Calculated properties

| Formula | Symmetry | System | Method | Magnetic moment [μB per atom] |
|---|---|---|---|---|
| YNi2Ge | - | (10-10) thin film, about 10 Å thick (on the ordered crystal's own axes), with Co for the outermost Ni | DFT (r2SCAN) | 0.26 |
| GdSI | No. 59 | two-dimensional crystal, 1 layer | rVV10 | 2.33 |